DFT results

## HF binding to [RuO(H2O)5]²⁺ in water (giving [RuF(OH)(H2O)4]²⁺ + H2O)
r2SCAN-D4/SMD//B3LYP-D4 with no outer waters results
remark: not checked against measurements, and ωB97M-V/SMD's mean absolute error on binding constants is 8.1 log units
decadic logarithm of Keq at 25 °C: 0.7

## the reaction W((CH3)3CN)2(N(CH3)2)2* → W((CH3)3CN)2(CH3NCH2)(N(CH3)2)* + H* on Si-terminated tetragonal WSi2(112)
harmonic transition-state theory on optB88-vdW//rev-vdW-DF2 results
remark: the same calculation in rev-vdW-DF2 missed its lab check on barriers
lg(k_fwd/s⁻¹) at 200 °C: -4.6
lg(k_fwd/s⁻¹) at 300 °C: -1.5
lg(k_fwd/s⁻¹) at 400 °C: 0.8
log10 kb (s⁻¹ per site, unit coverages) at 300 °C: -5.9
log10 of the reactive sticking probability at 300 °C: -0.5

## wurtzite AlN with Zn on 12.5% of the cation sites and Ti on 12.5% of the cation sites, stress-free, one quasi-random Al36Zn6Ti6N48 cell
r²SCAN results
remark: the same calculation in r2SCAN+rVV10 missed its lab check
piezoelectric coupling coefficient kt^2: 7.9 %

## gas-phase dissociation InCl2(NMe3) → InCl2 + NMe3
ωB97M-V//ωB97X-D3(BJ) results
remark: not checked against measurements
BDE at 0 K: 1.16 eV

## reaction Sc(MeCp)* → Sc(cyclo[C(CH2)CHCHCHCH])* + H* on Al/Sc-terminated Al3Sc(111)
optB88-vdW//rev-vdW-DF2 results
remark: this method puts whole depositions too far uphill
ΔrE for separately adsorbed species: 0.23 eV

## zinc-blende SiC, Nb_{C} center, charge state +1, off-center Nb, free-carrier scattering neglected, defect concentration 1×10²⁰ cm⁻³
HSE06 (partly with r2SCAN force constants) + T-matrix and Boltzmann transport results
remark: the same calculation in r2SCAN missed its lab check on dopants that give free carriers; the defect's scattering is probably a little low; may not be converged in the phonon mesh; from a small supercell, whose images affect the defect strongly
κL reduction at 300 K: 69 %
additional thermal resistivity at 300 K: 4.2 m K/kW

## α-cristobalite SiO2(101) with 4.9 single silanols per nm², Al atom (bonded to 4 Cl) of intact adsorbed Al2Cl6, coverage 0.61 per nm²
PBEsol ΔSCF on r2SCAN+rVV10 geometries results
remark: its lab check passed, but had no case like this; partly dissociated, with a bond stretched by over 18%; its calibration, in a metal, may not carry over; at best metastable, as a reacted form is lower
Al 2p3/2 binding energy (referenced to the vacuum level of the adsorbate-free surface, calibrated to one measured line): 80.93 eV

## wurtzite ZnO, migration of the hydrogen interstitial, path: the lowest for long-range travel, charge +1
HSE results
remark: a rival form or path lies close; not checked against measurements
activation volume for migration (positive when the barrier increases with pressure): -3.7 Å3
rate of change of the diffusion barrier with equibiaxial tensile strain in the (001) plane: -5 meV/%
min. dE_m/dε over orientations (uniaxial stress ∥ [100], tensile ε > 0): -6 meV/%
largest (most positive) strain coefficient of the migration energy among orientations, under uniaxial tension along [100]: 1 meV/%